{"formula": "Pd5SnSi", "sg": "P4/mmm", "case": "(100) surface, ending in half a plane of Pd2Sn over Pd3Si", "xc": "DFT (r2SCAN)", "γ_surf [J m⁻²]": 1.57}
{"formula": "NbRu2Ir", "sg": "No. 123", "case": "(100)-oriented surface, NbRu-terminated, with RuIr beneath", "xc": "DFT (r2SCAN)", "work function Φ [eV]": 4.83}
{"formula": "SrCaF4", "sg": "R-3m", "case": "F vacancy, site 6c at 0 0 0.13, in the growth that favours it most", "xc": "r²SCAN with HSE06 band edges", "defect formation energy at the valence band maximum (q = +1) [eV]": -6.94, "defect formation energy at the valence band maximum (q = 0) [eV]": 0.58, "defect formation energy at the valence band maximum (q = -1) [eV]": 9.06}
{"formula": "InGa3O6", "sg": "No. 2", "case": "(010)-oriented surface, O-terminated, with InGaO3 beneath", "xc": "DFT (r2SCAN)", "scalar surface stress ½ Tr f (positive if tensile) [N/m]": 2.1}
{"formula": "α-Sc", "case": "(0001)-oriented surface, Sc-terminated, with Sc beneath", "xc": "DFT (r2SCAN)", "γ_surf [J m⁻²]": 1.29}
{"formula": "Fe5O7", "sg": "No. 12", "case": "(101)-oriented surface, O-terminated, with O, O and Fe beneath", "xc": "DFT (r2SCAN)", "local magnetic moment of the topmost Fe atoms [Bohr magnetons]": 3.63}
{"formula": "LiTaF6", "sg": "No. 148", "case": "(11-26)-oriented surface, terminated by a half-occupied layer of F, with F, a half-occupied layer of F and LiTa beneath", "xc": "DFT (r2SCAN)", "γ_surf [J m⁻²]": 0.22}
{"formula": "Y2VO5", "sg": "No. 15", "case": "(001)-oriented surface, YO-terminated, with O beneath", "xc": "r²SCAN+U", "local magnetic moment of the topmost V atoms [Bohr magnetons]": 0.68}
{"formula": "YPtAs", "sg": "No. 194", "case": "(0001)-oriented surface, terminated by a half-occupied layer of Y, with As beneath", "xc": "DFT (r2SCAN)", "scalar surface stress ½ Tr f (positive if tensile) [N/m]": -0.7}
{"formula": "Li3NbO4", "sg": "I-43m", "case": "(310) surface, ending in LiO (out of Li3NbO4) over half a plane of Li4O4, Li2NbO3 (out of Li3NbO4) and Li2NbO3, from the bulk band edges", "xc": "DFT (r2SCAN)", "ionization energy [eV]": 6.56}
{"formula": "In3GaO6", "sg": "R-3", "case": "(11-20) surface, ending in In over O, from the bulk band edges", "xc": "hybrid DFT (HSE06)", "electron affinity [eV]": 3.88}
{"formula": "CdZnTe2", "sg": "No. 122", "case": "Sm_{Cd}, in the growth that favours it most", "xc": "r²SCAN+rVV10 with HSE06 band edges", "formation energy with the Fermi level at midgap [eV]": 1.34}